BaAu2SiSe4 (C2221) was studied in r²SCAN, where its electronic contribution to the dielectric constant from r2SCAN equals 7.03.
tetragonal Co<sub>4</sub>ZrSc<sub>5</sub> (P4/mmm, No. 123) (double counting: fixed, bands: r2scan, kelvin: 600) was studied in r2SCAN+DMFT at 600 K with a fixed double counting, paramagnetic, with an assumed rate for phonons (remark: with mostly assumed scattering), where its ρ(T = 600 K) calculated within DMFT equals 64.4 μΩ cm and its Seebeck coefficient S of the paramagnetic phase at T = 600 K from DMFT equals -30 μV/K.
Within Meep, on r2SCAN+U with the gap of HSE06, Ag2V2O7 (C2/c) is found to have a wire grid polarizer contrast ratio at 365 nm of 3.3 dB and a TM transmittance of the wire-grid polarizer at 365 nm of 85 %.
Mg(OH)F (Pnma) was studied in r²SCAN, where its density equals 2.79 g/cm3, its formation energy with respect to competing phases equals -5 meV atom⁻¹ and its energy of cohesion equals 4.56 eV/atom. Experimentally, Mg(OH)F (phase not stated) has a density of 2.743 g/cm³ (X-ray density, X-ray cell volume).